bare α-Al₂O₃(0001) slab, ordered monolayer of the thiol C12H23F3S (R-SH → RS* + H*, R = 12,12,12-trifluorododecyl, H* on a surface anion), 3.83 molecules per square nanometre, with 3 in the computational cell by rev-vdW-DF2 (remark: not checked against measurements; includes a rearrangement of the surface; a surface atom has sunk, which raises the work function, and another form may be as low) → reaction energy per molecule relative to the uncoated surface and gas-phase molecules (negative = favorable) -2.30 eV, grafting energy per unit area from the vapour onto the ungrafted surface (negative = favourable) -8.8 eV/nm²
bare rutile TiO2(110), ordered monolayer of the thiol C18H38S (R-SH → RS* + H*, R = octadecyl, H* on a surface anion), 5.23 molecules per square nanometre, with 2 in the computational cell by r2SCAN+rVV10 on rev-vdW-DF2 geometries (remark: not checked against measurements; sensitive to the slab's thickness; not every molecule is bonded to the surface; protons moved, so the layer isn't quite the equation's product) → reaction energy per molecule relative to the uncoated surface and gas-phase molecules (negative = favorable) -2.14 eV
bare Cu(100), ordered monolayer of the thiol C11H24S (R-SH → RS* + ½ H2, R = undecyl), 4.51 molecules per nm², 2 per cell by BEEF-vdW on rev-vdW-DF2 geometries (remark: not checked against measurements; without the metal adatoms that real thiolates bind) → reaction energy per molecule relative to the uncoated surface and gas-phase molecules (negative = favorable) -1.74 eV
pristine Mo(110), ordered monolayer of the thiol C8H18S (R-SH → RS* + ½ H2, R = octyl), 3.58 molecules per square nanometre, with 1 in the computational cell by rev-vdW-DF2 (remark: not checked against measurements) → reaction energy per molecule relative to the uncoated surface and gas-phase molecules (negative = favorable) -3.14 eV, grafting energy per unit area from the vapour onto the ungrafted surface (negative = favourable) -11.2 eV/nm², work function of the unfunctionalized surface 4.83 eV
pristine W(110), ordered monolayer of the sulfonic acid C10H5F17O3S (R-SO3H → RSO3* + ½ H2, R = 1H,1H,2H,2H-perfluorodecyl), 2.83 molecules per square nanometre, with 1 in the computational cell by rev-vdW-DF2 (remark: not checked against measurements) → reaction energy per molecule relative to the uncoated surface and gas-phase molecules (negative = favorable) -3.03 eV, grafting energy per unit area from the vapour onto the ungrafted surface (negative = favourable) -8.6 eV/nm², work function of the unfunctionalized surface 5.08 eV
pristine Co(0001), ordered monolayer of the sulfonic acid C12H26O3S (R-SO3H → RSO3* + ½ H2, R = dodecyl), 3.17 molecules per square nanometre, with 1 in the computational cell by r2SCAN+rVV10 on rev-vdW-DF2 geometries (remark: not checked against measurements) → reaction energy per molecule relative to the uncoated surface and gas-phase molecules (negative = favorable) -2.22 eV, work function of the unfunctionalized surface 5.11 eV
bare TiN(100), ordered monolayer of the phosphonic acid C6H7O3P (R-PO(OH)2 → RPO3H* + ½ H2, R = phenyl), 4.48 molecules per nm², 2 per cell by BEEF-vdW on rev-vdW-DF2 geometries (remark: not checked against measurements) → reaction energy per molecule relative to the uncoated surface and gas-phase molecules (negative = favorable) -2.63 eV, work function of the unfunctionalized surface 3.14 eV
bare m-HfO₂(001) surface, ordered monolayer of the thiol C4H10S (R-SH → RS* + H*, R = butyl, H* on a surface anion), 3.79 molecules per square nanometre, with 1 in the computational cell by r2SCAN+rVV10 on rev-vdW-DF2 geometries (remark: not checked against measurements) → reaction energy per molecule relative to the uncoated surface and gas-phase molecules (negative = favorable) -2.03 eV